{"formula": "Ra5Ge3", "sg": "I4/mcm", "xc": "r²SCAN", "volume [Å³/atom]": 41.7}
{"formula": "Mg4Hg3P2", "sg": "I4/mmm", "xc": "r²SCAN", "volume [Å³/atom]": 21.4}
{"formula": "Pb2Sm2O7", "sg": "Fd-3m", "xc": "r²SCAN", "remark": "4f levels left out", "computed band gap [eV]": 1.47}
{"formula": "KZnP", "sg": "P6_3/mmc", "xc": "r2SCAN+rVV10", "density [g/cm³]": 3.16, "energy above competing phases [meV/atom]": -103, "cohesive energy [eV/atom]": 2.64}
{"formula": "CaBe2As2", "sg": "P-3m1", "xc": "HSE06+D3", "volume [Å³/atom]": 16.7}
{"formula": "LiNbO3-type MgTiO3", "xc": "r²SCAN", "computed band gap [eV]": 3.89, "experiment": "MgTiO3 (geikielite, R-3): band gap = 3.7 eV"}
{"formula": "MgAgAs-type ErAuSn", "xc": "HSE06", "remark": "4f levels left out", "computed least direct gap [eV]": 1.49}
{"formula": "K2PtF6", "sg": "P-3m1", "xc": "HSE06", "computed least direct gap [eV]": 4.87}
{"formula": "NaTi2CO2", "sg": "P-3m1", "xc": "PET-MAD, harmonic (on a structure that the potential relaxed and DFT didn't)", "lowest optical phonon at Γ (negative if imaginary) by a learned potential [cm⁻¹]": 176, "highest phonon at Γ without the LO shift by a learned potential [cm⁻¹]": 654, "lowest phonon among the waves that double the cell (negative if imaginary) by a learned potential [cm⁻¹]": 72, "most imaginary phonon (negative, or 0 if there is none) by a learned potential [cm⁻¹]": 0, "top of the phonon spectrum by a learned potential [cm⁻¹]": 664, "mean phonon frequency by a learned potential [cm⁻¹]": 366}
{"formula": "HC(NH2)2SnBr3", "sg": "Amm2", "xc": "HSE06 with spin-orbit coupling", "Rashba coefficient of the conduction edge in HSE06 [eV Å]": 1.18, "Rashba coefficient of the valence edge in HSE06 [eV Å]": 0.76, "overall share of the conduction edge's spins on one axis in HSE06 [%]": 99, "excess of the least direct gap over the band gap with spin-orbit coupling in HSE06 [eV]": 0.01, "overall share of the valence edge's spins on one axis in HSE06 [%]": 64, "valley splitting of the valence edge in HSE06 [meV]": 0.000}
{"formula": "LiCuS4", "sg": "P2/m", "xc": "r²SCAN", "width of the clear window above the lowest plasmon [eV]": 0.28, "width of the hyperbolic range of photon energy [eV]": 0.40, "chroma C*": 28, "lightness L*": 60, "redness a*": 6, "yellowness b*": 28}
{"formula": "Mg5Rh6As6", "sg": "Im-3m", "xc": "PBEsol", "mean linear thermal expansion at 300 K in the full quasi-harmonic approximation by PBEsol [10⁻⁶/K]": 11.7, "share of the other modes' expansion at 300 K that stiffening modes cancel, by PBEsol [%]": 0.0}